Crystal	System	Functional	Remark	ε∞,⊥	ion-clamped dielectric constant parallel to c
wurtzite AlN with Sc on 8.33% of the cation sites	(0001) film at +2% biaxial strain, one quasi-random Al44Sc4N48 cell	DFT (LDA)	the same calculation in r2SCAN+rVV10 missed its lab check	4.73	4.96
wurtzite AlN with In on 16.7% of the cation sites	stress-free, one quasi-random Al40In8N48 cell	DFT-HSE06	the same calculation in r2SCAN+rVV10 missed its lab check	4.46	4.65
wurtzite AlN with Sc on 25% of the cation sites	(0001) film at +1% biaxial strain, one quasi-random Al36Sc12N48 cell	DFT-r2SCAN	the same calculation in r2SCAN+rVV10 missed its lab check	4.79	5.02
wurtzite AlN with Sb on 33.3% of the cation sites	stress-free, one quasi-random Al32Sb16N48 cell	DFT (LDA)	the same calculation in r2SCAN+rVV10 missed its lab check; the gap is narrow, which makes responses unsure	11.46	9.76
AlN (wurtzite), Sc content 41.7% of all cation sites, Sc in alternate (0001) layers only	stress-free, Al28Sc20N48 cell	DFT-PBEsol	the same calculation in r2SCAN+rVV10 missed its lab check	5.70	5.78
wurtzite Al0.67Sc0.33N co-doped with Mg (8.33% of cation sites) and Hf (8.33% of cation sites)	stress-free, one quasi-random Al24Sc16Hf4Mg4N48 cell	DFT-HSE06	the same calculation in r2SCAN+rVV10 missed its lab check	4.93	5.24
wurtzite GaN containing 50 at.% scandium relative to total cations	(0001) film at 0% biaxial strain, one quasi-random Ga24Sc24N48 cell	DFT-r2SCAN	the same calculation in r2SCAN+rVV10 missed its lab check	5.86	6.10
layer-ordered wurtzite AlN with La on 16.7% of cation sites, filling one basal plane after the next adjacent one	stress-free, Al40La8N48 cell	DFT-PBEsol	the same calculation in r2SCAN+rVV10 missed its lab check	6.16	5.68
wurtzite GaN containing 25 at.% dysprosium relative to total cations	stress-free, one quasi-random Ga36Dy12N48 cell	DFT (LDA)	the same calculation in r2SCAN+rVV10 missed its lab check	6.37	6.45
wurtzite AlN containing 33.3 at.% yttrium relative to total cations	(0001) film at -3% biaxial strain, one quasi-random Al32Y16N48 cell	DFT-PBEsol	the same calculation in r2SCAN+rVV10 missed its lab check	5.72	5.79
wurtzite GaN co-doped with Ca (16.7% of cation sites) and Hf (16.7% of cation sites)	(0001) film at 0% biaxial strain, one quasi-random Ga32Ca8Hf8N48 cell	r2SCAN+rVV10	this method missed its lab check	5.79	5.91
wurtzite-type AlN doped with titanium on 4.17% of the cation sites and carbon on 4.17% of the anion sites	stress-free, one quasi-random Al46Ti2C2N46 cell	DFT-r2SCAN	the same calculation in r2SCAN+rVV10 missed its lab check	4.39	4.73
Ce-substituted wurtzite Zn0.67Mg0.33O (cation-site fraction 4.17%) with compensating cation vacancies (cation-site fraction 4.17%)	stress-free, one quasi-random Zn28Mg16Ce2O48 cell	DFT-r2SCAN	the same calculation in r2SCAN+rVV10 missed its lab check	3.69	3.79
Sc-substituted wurtzite Zn0.67Mg0.33O (cation-site fraction 4.17%) with compensating cation vacancies (cation-site fraction 2.08%)	stress-free, one quasi-random Zn29Mg16Sc2O48 cell	DFT (LDA)	the same calculation in r2SCAN+rVV10 missed its lab check	3.92	4.02
wurtzite Al0.83Sc0.17N containing 4.17 at.% indium relative to total cations	stress-free, one quasi-random Al38Sc8In2N48 cell	DFT-PBEsol	the same calculation in r2SCAN+rVV10 missed its lab check	5.10	5.35
wurtzite ZnO with Be on 8.33% of the cation sites	stress-free, one quasi-random Zn44Be4O48 cell	DFT (LDA)	the same calculation in r2SCAN+rVV10 missed its lab check	4.67	4.76
Hf-substituted wurtzite AlN (cation-site fraction 6.25%) with compensating cation vacancies (cation-site fraction 2.08%)	(0001) film at 0% biaxial strain, one quasi-random Al44Hf3N48 cell	DFT-r2SCAN	the same calculation in r2SCAN+rVV10 missed its lab check	4.38	4.58
wurtzite Al0.67Sc0.33N with La on 2.08% of the cation sites	stress-free, one quasi-random Al31Sc16LaN48 cell	DFT (LDA)	the same calculation in r2SCAN+rVV10 missed its lab check	5.53	5.77
wurtzite AlN co-doped with Ga (16.7% of cation sites) and Gd (16.7% of cation sites)	stress-free, one quasi-random Al32Ga8Gd8N48 cell	DFT (LDA)	the same calculation in r2SCAN+rVV10 missed its lab check	5.44	5.53
wurtzite Al0.67Sc0.33N with Lu on 4.17% of the cation sites	stress-free, one quasi-random Al30Sc16Lu2N48 cell	DFT-PBEsol	the same calculation in r2SCAN+rVV10 missed its lab check	5.52	5.83
wurtzite GaN containing 33.3 at.% indium relative to total cations	(0001) film at +2% biaxial strain, one quasi-random Ga32In16N48 cell	DFT-r2SCAN	the same calculation in r2SCAN+rVV10 missed its lab check	6.37	6.43
Ga-substituted wurtzite ZnO (cation-site fraction 4.17%) with compensating cation vacancies (cation-site fraction 2.08%)	stress-free, one quasi-random Zn45Ga2O48 cell	DFT-r2SCAN	the same calculation in r2SCAN+rVV10 missed its lab check	4.26	4.32
wurtzite ZnO containing 4.17 at.% calcium relative to total cations	stress-free, one quasi-random Zn46Ca2O48 cell	DFT (LDA)	the same calculation in r2SCAN+rVV10 missed its lab check	4.87	4.94
wurtzite Al0.67Sc0.33N containing 16.7 at.% boron relative to total cations	stress-free, one quasi-random Al24Sc16B8N48 cell	DFT-HSE06	the same calculation in r2SCAN+rVV10 missed its lab check	4.99	5.08